Crystal; Symmetry; Case; Theory; Remark; Result
tetragonal Nb2Rh2GaSb; I-42d, No. 122; -; r2SCAN; -; "Frohlich coupling strength for holes 0.193; polaronic binding energy of a hole 6.4 meV; hole polaron effective mass 0.46 m0; average longitudinal optical (LO) phonon energy 33 meV"
Mo2SeS3; P3m1; -; r²SCAN+rVV10 and r²SCAN; signs depend on the cell's orientation; "piezoelectric modulus d15 -1.8 pC/N; piezoelectric modulus d22 0.0 pC/N; piezoelectric modulus d31 0.1 pC/N; piezoelectric modulus d33 -2.6 pC/N"
orthorhombic AlVO4; Cmcm, No. 63; absolute temperature 300 K; r2SCAN; -; "κL 22 W m⁻¹ K⁻¹; kL (no isotope scattering) 22 W m⁻¹ K⁻¹; lattice thermal conductivity including grain-boundary scattering (100 nm grains) 14 W m⁻¹ K⁻¹; phonon thermal diffusivity Dph 8.5 mm²/s; CV/V 2.62 MJ/(m³ K); heat-capacity-weighted anharmonic phonon linewidth as a percentage of frequency 0.94"
Mg2Mn3O8; C2/m; -; r²SCAN+U; -; "Mg-projected mean phonon frequency 289 cm⁻¹; Mn-projected mean phonon frequency 352 cm⁻¹; O-projected mean phonon frequency 488 cm⁻¹"
tetragonal LaScO2S; P4mm, No. 99; -; r2SCAN; -; average longitudinal optical (LO) phonon energy 61 meV
tetragonal AgHg2AlTe4; I-42m, No. 121; -; r²SCAN+rVV10 and r²SCAN; -; mean optical dielectric constant 10.50
CsCa(CO3)F; P-62m; holes; r²SCAN with spin–orbit coupling; The holes are so heavy that they may hop rather than move in bands, which the calculation assumes; "thermopower at 600 K for a doping level of 1e+18 cm⁻³ 728 μV K⁻¹; thermopower at 600 K for a doping level of 1e+19 cm⁻³ 530 μV K⁻¹; thermopower at 600 K for a doping level of 1e+20 cm⁻³ 330 μV K⁻¹; thermopower at 600 K for a doping level of 1e+21 cm⁻³ 123 μV K⁻¹"
monoclinic Mg3PdO2(BO3)2; C2/m, No. 12; -; r2SCAN; -; highest polar LO phonon frequency 1483 cm⁻¹